Computed values

SiH4 adsorbed on TiN(111), with a full layer of NH in the places of the next N, coverage 1.08 per nm², intact by vdW-DF2 (remark: not checked against measurements; an idealized termination) → adsorption energy (negative if bound) -0.21 eV
AlCl3 adsorbed on bare Ge(100), with buckled dimers (p(2×2)), coverage 0.78 per nm², intact by HSE06-D3//r2SCAN+rVV10 (remark: the same calculation in r2SCAN+rVV10 missed its lab check; counts from the monomer, though the vapour can be largely dimers) → adsorption energy (negative if bound) -1.96 eV
SiH(NMe2)3 adsorbed on fluorinated monoclinic HfO2(-111), with 18.3 F per nm², coverage 0.76 per nm², intact by HSE06-D3//r2SCAN+rVV10 (remark: not checked against measurements; the surface is metastable, as it has a lower form; a bond of the surface opens) → adsorption energy (negative if bound) -1.87 eV
Cu(acac)2 adsorbed on Al-terminated θ-CuAl2(001) precovered with 15.9 Al per nm², 1.83 nm² cell, acac: acetylacetonate by optB88-vdW//rev-vdW-DF2 (remark: the same calculation in rev-vdW-DF2 missed its lab check on clean surfaces; a bond is so stretched that an adsorbate may be little more than its pieces; an adsorbed state may be short-lived; it may split as it lands) → adsorption energy (negative if bound) -4.52 eV, change in adsorption energy from the clean surface (positive if weaker) 0.19 eV
Mo(CH2CHCH2)Cp(CO)2 adsorbed on Mo(110) precovered with 11.4 H per nm², 1.75 nm² cell by r2SCAN+rVV10//rev-vdW-DF2 (remark: the same calculation in rev-vdW-DF2 missed its lab check on clean surfaces; an adsorbed state may be short-lived) → adsorption energy (negative if bound) -3.87 eV
atomic oxygen on the bare GaP(110) surface, coverage 0.80 per nm² by rev-vdW-DF2//r2SCAN+rVV10 (remark: the same calculation in r2SCAN+rVV10 missed its lab check; a bond of the surface opens) → adsorption energy (negative if bound) -4.94 eV, adsorption energy (against half a free O2 molecule) -1.86 eV
HCl on Si(100)-(2×1) bearing an OH–H pair on every dimer in the same-side (non-alternating) arrangement along the row, coverage 0.85 per nm², intact by rev-vdW-DF2//r2SCAN+rVV10 (remark: not checked against measurements) → adsorption energy (negative if bound) -0.52 eV
GaEt3 adsorbed on bare α-Al2O3(0001), coverage 0.73 per nm², intact by r2SCAN+rVV10 (remark: not checked against measurements; at best metastable, as a reacted form is lower in r2SCAN+rVV10) → adsorption energy (negative if bound) -2.23 eV
EtSH adsorbed on amorphous SiO2 with 2.1 OSiMe3 and 2.1 OH per nm², coverage 0.69 per nm², intact by RPBE-D3//r2SCAN+rVV10 (remark: not checked against measurements; distant slab atoms move, so it may depend on the cell's size; one small patch, and a learned potential made the glass; the surface is metastable, as it has a lower form) → adsorption energy (negative if bound) -0.47 eV
W(NtBu)2(NMe2)2 adsorbed on bare cubic TaN(100), distorted, coverage 0.65 per nm², intact by vdW-DF2 (remark: the same calculation in r2SCAN+rVV10 missed its lab check; the clean slab has a lower form in this method; the thin slab distorts; the surface is metastable, as it has a lower form; at best metastable, as a reacted form is lower in r2SCAN+rVV10; a bond of the surface opens) → adsorption energy (negative if bound) -3.42 eV
Si(nPr)Cl3 adsorbed on hydroxylated anatase TiO2(001), with 4.7 terminal OH per nm², coverage 0.78 per nm², intact by HSE06-D3//r2SCAN+rVV10 (remark: not checked against measurements; the real surface's reconstruction is left out) → adsorption energy (negative if bound) -0.94 eV
tricarbonyl(2,3-dimethylbutadiene)ruthenium adsorbed on bare Co(0001), coverage 0.68 per nm², intact by r2SCAN+rVV10 (remark: this method missed its lab check) → adsorption energy (negative if bound) -2.82 eV
Ru(dmbd)(CO)3 adsorbed on Ru(0001) precovered with 3.8 NH per nm², 1.59 nm² cell, dmbd: 2,3-dimethylbutadiene by RPBE//rev-vdW-DF2 (remark: the same calculation in rev-vdW-DF2 missed its lab check on clean surfaces) → adsorption energy (negative if bound) -0.08 eV
SiH2(NMe2)2 adsorbed on Si0.5Ge0.5(100)-(2×1), with one H on each dimer atom, coverage 0.82 per nm², intact by r2SCAN+rVV10 (remark: not checked against measurements; one random arrangement of the alloy) → adsorption energy (negative if bound) -0.51 eV
N₂ on clean RuAl(110), coverage 1.00 per nm², intact by r2SCAN+rVV10 (remark: this method missed its lab check) → adsorption energy (negative if bound) -0.99 eV
H₂S over fluorinated rutile GeO₂(110) bearing F at 5.6 nm⁻² in terminal and 5.6 nm⁻² in bridging sites, coverage 0.93 per nm², intact by ωB97M-V//r2SCAN+rVV10 (remark: not checked against measurements; depends on the slab's thickness) → adsorption energy (negative if bound) -0.24 eV